First-principles data

Within PBEsol+SOC, a (0 0 1)-oriented surface of orthorhombic Ta6Mo5Co [Immm, #71] (6.7 Å thick) is found to have a net magnetic moment μ of 0.09 μB/atom.

Within HSE03, rhombohedral CrMn3Te8 [R-3m, #166] is found to have a net magnetic moment μ of 0.99 μB/atom.

A (11-20)-cut slab of Fe3CoNi (~7 Å thick, outermost Fe replaced by Ru) was studied in r²SCAN, where its net magnetic moment μ equals 2.09 μB/atom.

The (11-20) surface of Mo3MnAl2C2 [P3m1] (5.9 Å film) was studied in PBEsol, where its net magnetic moment μ equals 0.28 μB/atom.

A 2D sheet of rhombohedral NiPSe3 [R-3, #148] (1-layer) was studied in r2SCAN+D3(BJ) (remark: not the ground state), where its net magnetic moment μ equals 0.40 μB/atom.

A (1 0 0)-oriented surface of tetragonal Fe2B [I4/mcm, #140] (10.0 Å thick) was studied in HSE06, where its net magnetic moment μ equals 1.69 μB/atom.

rhombohedral AuCrTe2 [R-3m, #166] was studied in AM05, where its net magnetic moment μ equals 0.75 μB/atom.

orthorhombic Fe3RuCo2Ni2 [Fmm2, #42] was studied in BEEF-vdW, where its net magnetic moment μ equals 1.34 μB/atom.

Ru2CoCu [P-6m2] was studied in HSEsol (remark: doubtful), where its net magnetic moment μ equals 0.43 μB/atom.

monoclinic Cu4Co2SiGeO10 [Cm, #8] was studied in PBEsol, where its net magnetic moment μ equals 0.34 μB/atom.

Within GAM, a (11-20)-oriented surface of rhombohedral LaCrAs2 [R-3m, #166] (6.0 Å thick) is found to have a net magnetic moment μ of 0.80 μB/atom.

Within optPBE-vdW, a (10-10)-oriented surface of trigonal CoPtCu4 [P-3m1, #164] (6.7 Å thick) is found to have a net magnetic moment μ of 0.27 μB/atom.

Within HSEsol, orthorhombic MnFePt6Ni [Fmm2, #42] is found to have a net magnetic moment μ of 1.17 μB/atom.

Within r²SCAN, a (100)-cut slab of Ru2Co3 (parent-cubic {211} orientation, thickness of about 11 Å, with replacement of the outermost ruthenium by silver) is found to have a net magnetic moment μ of 1.28 μB/atom.

monoclinic CuSO4 [P2_1/m, #11] was studied in HSE06+D3(BJ) (remark: not the ground state), where its net magnetic moment μ equals 0.17 μB/atom.

The (010) surface of Ag2CrGaF8 [Cmmm] (11.4 Å film) was studied in HISS, where its net magnetic moment μ equals 0.25 μB/atom.